- Ru2Al3 (I4/mmm), As substituting for Ru, 25% As: HISS near-Fermi-level density of states (DOS, window half-width ≈ 0.4 eV) 0.149 states/eV per atom
- rhombohedral LiFeTi2O6 (R3): WC (remark: not the ground state; doubtful: it includes the strain energy of another functional's geometry) E_form -2.48 eV atom⁻¹